{"formula": "amorphous InGaZnO4 quenched at 270 K/ps", "case": "O atom (of a hydroxyl; neighbours Ga at 1.93 Å (which has 4 O), Ga at 2.05 Å (5 O), In at 2.57 Å (5 O); H at 0.982 Å; 0.98 Å from the defect) at interstitial H (charge +1; as a hydroxyl; nearest metals Ga at 2.3 Å, Ga at 2.5 Å, In at 3.2 Å, Ga at 3.4 Å and In at 3.5 Å)", "xc": "HSE06 ΔSCF on r2SCAN geometries", "remark": "a learned potential made the glass; includes a lasting rearrangement of the glass; without the cell's charged background, about 0.2 eV higher per unit of positive charge", "core-level O 1s binding-energy shift (relative to its element's mean in the defect-free film) [eV]": 2.53}
{"formula": "amorphous Ga2O3 (a-Ga2O3)", "case": "O atom (neighbours Ga at 1.78 Å (which has 4 O), Ga at 1.81 Å (4 O); 3.04 Å from the defect) at an O vacancy holding one H (charge -1; as H on metal; the missing O was bonded to 3 Ga; nearest metals Ga at 1.1 Å, Ga at 1.6 Å, Ga at 2.5 Å, Ga at 3.1 Å and Ga at 3.4 Å)", "xc": "HSE06 ΔSCF on r2SCAN geometries", "remark": "not checked against measurements; a learned potential made the glass; metals trap two of the electrons, and in HSE06 such forms are almost never as stable as charge +1; without the cell's charged background, about 0.2 eV higher per unit of positive charge", "core-level O 1s binding-energy shift (relative to its element's mean in the defect-free film) [eV]": -0.91}
{"formula": "α-cristobalite SiO2(101) with 4.9 single silanols per nm²", "case": "O atom (bonded to C and Hf; accepting an H bond from O; one of 4 alike) of intact adsorbed Hf(OMe)4, coverage 0.61 per nm²", "xc": "r2SCAN ΔSCF on r2SCAN+rVV10 geometries", "remark": "not checked against measurements", "core-level O 1s binding-energy shift (relative to O bonded to C and Hf in gaseous Hf(OMe)4) [eV]": -0.26, "initial-state part of the O 1s shift (relative to O bonded to C and Hf in gaseous Hf(OMe)4) [eV]": 0.42, "final-state (screening) part of the O 1s shift (relative to O bonded to C and Hf in gaseous Hf(OMe)4) [eV]": -0.68}
{"formula": "amorphous Al2O3 on amorphous InGaZnO4", "case": "O atom (bonded to 3 Al at 1.78 to 1.89 Å; 2.9 Å from the defect's centre; 5.3 Å into the amorphous Al2O3 from the interface) at an O vacancy with added Cl (charge +1; 5.2 Å into the amorphous Al2O3 from the interface) in a stack", "xc": "r2SCAN ΔSCF on HSE06 geometries", "remark": "atoms' shifts narrowly missed their lab check; one small model of the interface; the band offset between the layers probably has the wrong sign", "core-level O 1s binding-energy shift (relative to the mean line inside the amorphous InGaZnO4 without the defect) [eV]": 1.32}
{"formula": "amorphous In-Ga oxide (In:Ga = 1:1)", "case": "O atom (of a hydroxyl; neighbours Ga at 2.04 Å (which has 5 O), In at 2.09 Å (6 O); H at 0.982 Å; 0.98 Å from the defect) at interstitial H (charge +1; as a hydroxyl; nearest metals In at 2.7 Å, Ga at 2.7 Å, In at 2.7 Å, Ga at 2.8 Å and In at 2.9 Å)", "xc": "HSE06 ΔSCF on r2SCAN geometries", "remark": "a learned potential made the glass; includes a lasting rearrangement of the glass; without the cell's charged background, about 0.2 eV higher per unit of positive charge", "core-level O 1s binding-energy shift (relative to its element's mean in the defect-free film) [eV]": 0.50}
{"formula": "SiO2 (nitrided) on SiC (4H polytype, polar planes)", "case": "added O atom (bonded to 1 C at 1.37 Å and 1 Si at 1.58 Å with an angle of 143°; 0.5 Å into the 4H-SiC from the interface at the C face (000-1) of 4H-SiC) at interstitial O (charge 0; 0.5 Å into the 4H-SiC from the interface at the C face (000-1) of 4H-SiC) in a stack", "xc": "r2SCAN ΔSCF on HSE06 geometries", "remark": "atoms' shifts narrowly missed their lab check; one small model of the interface; a lower structure may be missing; includes this model's interface dipole", "core-level O 1s binding-energy shift (relative to the mean line inside the amorphous SiO2 without the defect) [eV]": -0.32}
{"formula": "hafnon (HfO4Si)", "case": "Si_Hf, charge 0, atom: O with 2 Si at 1.65 to 1.77 Å and 1 Hf at 2.16 Å, 1.8 Å from the defect", "xc": "r2SCAN ΔSCF", "remark": "such values missed their lab check", "core-level O 1s binding-energy shift (relative to the perfect crystal) [eV]": 1.24, "initial-state part of the O 1s shift (relative to the perfect crystal) [eV]": 0.95, "final-state (screening) part of the O 1s shift (relative to the perfect crystal) [eV]": 0.29}
{"formula": "Ru(0001), with a full layer of H in fcc hollows", "case": "O atom (in HO4Ru; bonded to H and Ru) of reacted RuO4 (turned into HO4Ru (with H from the slab, on Ru)), coverage 0.99 per nm²", "xc": "RPBE ΔSCF on r2SCAN+rVV10 geometries", "remark": "not checked against measurements; other products may be lower", "core-level O 1s binding-energy shift (relative to O bonded to Ru in gaseous RuO4, after adding the adsorbate-free surface's work function) [eV]": -3.68}
{"formula": "α-Al2O3", "sg": "R-3c", "case": "Au_Al, charge -2, atom: O with 3 Al at 1.78 to 1.87 Å, 2.7 Å from the defect", "xc": "r2SCAN ΔSCF", "remark": "such values missed their lab check", "core-level O 1s binding-energy shift (relative to the perfect crystal) [eV]": -1.76, "initial-state part of the O 1s shift (relative to the perfect crystal) [eV]": -1.73, "final-state (screening) part of the O 1s shift (relative to the perfect crystal) [eV]": -0.03}
{"formula": "a-InGaZnO (In:Ga:Zn = 1:3:2)", "case": "O atom (of a hydroxyl; neighbours Ga at 2.05 Å (which has 5 O), Zn at 2.09 Å (4 O), Zn at 2.30 Å (5 O); H at 0.971 Å; 0.97 Å from the defect) at interstitial H (charge -1; as a hydroxyl; nearest metals Zn at 2.4 Å, Zn at 2.5 Å, Ga at 2.5 Å, Zn at 2.8 Å and In at 3.1 Å)", "xc": "HSE06 ΔSCF on r2SCAN geometries", "remark": "a learned potential made the glass; metals trap two of the electrons, and in HSE06 such forms are almost never as stable as charge +1; includes a lasting rearrangement of the glass; without the cell's charged background, about 0.2 eV higher per unit of positive charge", "core-level O 1s binding-energy shift (relative to its element's mean in the defect-free film) [eV]": 1.02}
{"formula": "SiO2-on-silicon system with (110) substrate orientation", "case": "O atom (bonded to 2 Si at 1.59 to 1.72 Å with an angle of 131°; 2.3 Å from the defect's centre; 1.2 Å into the amorphous SiO2 from the interface) at interstitial H (charge -1; 0.1 Å into the Si from the interface) in a stack", "xc": "PBEsol ΔSCF on HSE06 geometries", "remark": "atoms' shifts narrowly missed their lab check; one small model of the interface", "core-level O 1s binding-energy shift (relative to the same atom without the defect) [eV]": -1.12, "initial-state part of the O 1s shift (relative to the same atom without the defect) [eV]": -1.07, "final-state (screening) part of the O 1s shift (relative to the same atom without the defect) [eV]": -0.05}
{"formula": "HfO2 layer on the (0001) surface of GaN", "case": "O atom (bonded to 3 Hf at 2.04 to 2.16 Å; 5.2 Å into the amorphous HfO2 from the interface at the N face (000-1) of GaN) in a stack", "xc": "HSE06 ΔSCF", "remark": "atoms' shifts narrowly missed their lab check; one small model of the interface", "core-level O 1s binding-energy shift (relative to the mean line inside the amorphous HfO2) [eV]": -0.42}
{"formula": "a-InGaZnO (In:Ga:Zn = 3:2:1)", "case": "O atom (of those within 4 Å) whose 1s level changes most at an O vacancy (charge 0)", "xc": "r2SCAN ΔSCF", "remark": "not checked against measurements; a learned potential made the glass; some sites may ionize in a larger cell; some sites aren't minima in HSE06", "core-level O 1s binding-energy shift (relative to its element's mean in the defect-free film, mean over 8 sites) [eV]": -0.17, "core-level O 1s binding-energy shift (relative to its element's mean in the defect-free film, lowest of 8 sites) [eV]": -1.23, "core-level O 1s binding-energy shift (relative to its element's mean in the defect-free film, highest of 8 sites) [eV]": 0.82, "scatter (1σ) of the core-level O 1s binding-energy shift (over 8 sites) [eV]": 0.61}
{"formula": "pair of (001) TiN electrodes separated by amorphous HfO2 and amorphous SiO2 (stack enriched in O by 1.7 atoms/nm²)", "case": "O atom (bonded to 2 Si at 1.59 to 1.64 Å with an angle of 143°; 3.4 Å into the amorphous SiO2 from the electrode's outer plane) in a stack", "xc": "LAK ΔSCF on r2SCAN geometries", "remark": "atoms' shifts narrowly missed their lab check; one small model of the interface; the shift's zero is unsure by a few tenths of an eV; includes this model's interface dipole", "core-level O 1s binding-energy shift (relative to the mean line 3 to 5.5 Å from the metal in the amorphous HfO2) [eV]": 1.22}
{"formula": "m-HfO2", "case": "As_Hf, charge +1, atom: O with 3 Hf at 2.04 to 2.09 Å, 2.9 Å from the defect", "xc": "HSE06 ΔSCF on r2SCAN geometries", "remark": "such values missed their lab check", "core-level O 1s binding-energy shift (relative to the same site in the perfect crystal) [eV]": -0.58, "core-level O 1s binding-energy shift (relative to the mean over O's sites in the perfect crystal) [eV]": -0.32}
{"formula": "(110) surface of molybdenum with a 2×1 superstructure of oxygen in threefold hollows at half-monolayer coverage", "case": "O atom (bonded to C and Hf; one of 2 alike) of intact adsorbed Hf(OMe)4, coverage 0.89 per nm²", "xc": "r2SCAN ΔSCF on r2SCAN+rVV10 geometries", "remark": "not checked against measurements; the hole is probably overscreened in this small cell", "core-level O 1s binding-energy shift (relative to O bonded to C and Hf in gaseous Hf(OMe)4, after adding the adsorbate-free surface's work function) [eV]": -0.45, "final-state (screening) part of the O 1s shift (relative to O bonded to C and Hf in gaseous Hf(OMe)4, after adding the adsorbate-free surface's work function) [eV]": -1.54}